r²SCAN gives interstitial H at the Σ3 (112)[1-10] symmetric tilt grain boundary in fluorite CoSi2 (number of solute atoms per unit GB area = 0.96 nm⁻²) (remark: not checked against measurements) a segregation energy from the same sort of site in bulk CoSi2 (negative if bound) (most stable site) of -0.46 eV.